Calculated properties

Task: estimate the HSE06 result for a (110)-oriented slab of InTa<sub>3</sub> (about 7 Å thick, with Cd for the outermost In).
Answer: workfunction 4.79 eV

Q: What does PBEsol give for a (001)-oriented slab of Ga<sub>5</sub>NiIr<sub>6</sub> (about 13 Å thick ({110} on the underlying cubic axes))?
A: The workfunction is 5.13 eV.

Task: estimate the MS1 result for a (100)-oriented slab of YLaMg (about 8 Å thick, with Cd for the outermost Mg).
Answer: workfunction 3.03 eV

Q: What does LDA give for the (100) surface plane of InRh<sub>2</sub>Np<sub>2</sub> in P4/mbm, no. 127 (3.7 Å film)?
A: The workfunction is 3.36 eV.